- m-ZrO2, complex of an yttrium-for-zirconium substitution and a magnesium-for-zirconium substitution (YZr–MgZr), charge 0, spin 1/2, about C1 symmetry, nucleus: Zr with 7 O at 2.11 to 2.28 Å, 3.12 Å from the atom with the most spin: DD-PBE0 on HSE06 geometries (remark: the isotropic part lacks core polarization) Zr-91 spin-dipolar hyperfine constant A_dip (A∥ = A_iso + 2A_dip) -0.50 MHz
- alpha-quartz SiO2, complex of sodium in an interstitial position and a tin-for-silicon substitution (Na_i–Sn_Si), charge 0, spin 1/2, about C1 symmetry, nucleus: Na with 6 O at 2.19 to 2.42 Å, part of the defect, 2.89 Å from the atom with the most spin: r2SCAN on HSE06 geometries CQ(²³Na) -3.63 MHz, N↑ − N↓ in the atom's Voronoi cell 0.001 electrons